DFT results

We ran r2SCAN on NaSrP in P6₃/mmc and found that its density ρ is 3.11 g/cm3, its decomposition energy (negative if stable) is 84 meV atom⁻¹ and its atomisation energy per atom is 2.99 eV atom⁻¹.
When Al₃V(OH)₁₂ in P1 is calculated with r2SCAN+rVV10 (remark: the magnetic order is undecided), the site magnetic moment (max.) is 1.54 μ_B, the μ_0M_s is 0.12 T and the energy by which FM order is favored over the best competing order is 0.0 meV per magnetic atom.
We ran r2SCAN on AgNO₂ in Imm2 and found that its density ρ is 4.76 g/cm3, its decomposition energy (negative if stable) is 102 meV atom⁻¹ and its atomisation energy per atom is 3.49 eV atom⁻¹. In the lab, it shows a density of 4453 kg/m³ (298 K).
When Cs₂LiIr(CN)₆ in Fm-3m (gap: HSE06, wavelength: 589, thickness: 500) is calculated with r2SCAN+rVV10, the calculated Kane parameter E_p for the transition across the lowest direct bandgap is 2.07 eV.
We ran HSE06 on KCdAs in P-6m2 and found that its calculated smallest direct gap is 0.53 eV.
We ran r2SCAN+rVV10 on WNBr₃ in Cmc2₁ and found that its magnetic moment is 0.0 μB/atom.
We ran r2SCAN linear response on K₃Fe₂Te₄F in Imm2 and found that its magnon bandwidth from linear-response theory is 129 meV, its Weiss constant θ from linear-response J_ij is -1088 K and its magnon velocity from linear response is 55.4 km/s.
We ran r2SCAN+U+rVV10 on TlVMoBr6 in Cm and found that its site magnetic moment (max.) is 2.51 μ_B, its μ_0M_s is 0.00 T and its energy by which FM order is favored over the best competing order is -99 meV per magnetic atom.
We ran r2SCAN+rVV10 on Zn4SeS3 in P-43m and found that its atomic volume is 20 Å^3/atom.
We ran r2SCAN+rVV10 on LuHBr₂ in P2₁/m and found that its density ρ is 6.35 g/cm3 and its atomisation energy per atom is 4.05 eV atom⁻¹.
When GdTiO3 in Pnma is calculated with r2SCAN+U, the ΔE_f is -3.5 eV atom⁻¹.
We ran r2SCAN+D4 on ordered Ga₀.₅Al₀.₅Te in P6₃mc and found that its atomic volume is 31 Å^3/atom.
We ran r2SCAN on Ba₃FeN₃ in P6₃/m and found that its absolute value of the spin polarization at E_F is 0.0 %.
We ran r2SCAN on TiSi in Cmmm and found that its incompressibility is 139 GPa.
We ran r2SCAN+D4 on WSeF₄ in I4mm and found that its ΔE_f is -2.3 eV atom⁻¹.
When NiPO₄ in C2/c is calculated with r2SCAN, the magnetic moment is 0.2 μB/atom.